Calculated properties

With r2SCAN+rVV10, we obtain for PdCo2PtGe2 (P3m1) a formation energy of -0.1 eV atom⁻¹.

Calculations on LiMnC2O6 (R-3) with vdW-DF-C09 yield a calculated band gap of 0.0 eV.

Calculations on Nb3In (Pm-3n) ((001) biaxial strain, ε = +1%) with PET-OMAD-S (machine-learned potential) yield a strain energy E_s of 2.313 meV per atom and an average of the two in-plane principal stresses (tension taken as positive) of 2.000 GPa.

With MACE-MPA-0 (machine-learned potential), we obtain for SrCuMnGe2 (I-4m2) a lowest Γ-point phonon frequency excluding acoustic modes (imaginary reported as negative) of 79.56 cm⁻¹.

With PBEsol+DMFT, we obtain for TiVS4 (P-3m1) (at the lattice parameters of HfVS4) a max. long-lived d moment (PM state) of 0.922 μ_B, a largest instantaneous d-shell moment m_inst of 1.923 μ_B and a mass enhancement factor of 1.817.

Calculations on V2MoO6 (P-31m) ((0001) biaxial strain, ε = +2.4%) with PBEsol yield a net magnetic moment μ of 0.4 μ_B/atom.

With MACE-MPA-0 (machine-learned potential), we obtain for Cs2Sn2O5 (C2/m) an average volume per atom of 21 Å^3/atom.

Calculations on RbBaHgBi (F-43m) with HSE06 yield an average volume per atom of 40 Å^3/atom.